{"formula": "amorphous In-Ga-O with In:Ga = 1:2", "case": "O atom (bonded to 2 In and 2 Ga; to 1 In and 2 Ga without the defect; 3.64 Å from the defect) at an O vacancy holding one H (charge -1; as H on metal; the missing O was bonded to 2 In and 1 Ga; nearest metals In at 1.6 Å, Ga at 1.8 Å, In at 2.5 Å, Ga at 3.1 Å and Ga at 3.3 Å)", "xc": "LAK on r2SCAN geometries", "remark": "such values missed their lab check; a learned potential made the glass; metals trap two of the electrons, and in HSE06 such forms are almost never as stable as charge +1", "¹⁷O quadrupole coupling constant (C_Q) [MHz]": -3.18}
{"formula": "Sc-doped In2O3 (Ia-3, 4.8×10²⁰ cm⁻³, 1.56% of In sites substituted)", "case": "periodic array of neutral dopants, site beside 6 O, at the undoped r2SCAN lattice, a competing form, moved to the site beside 6 O, site symmetry -3", "xc": "r2SCAN", "remark": "not checked against measurements", "energy relative to the lowest-energy form with site symmetry 2 [eV]": 0.05, "⟨dNN⟩ around Sc [Å]": 2.142, "shift of Sc away from its nominal lattice site [Å]": 0.00}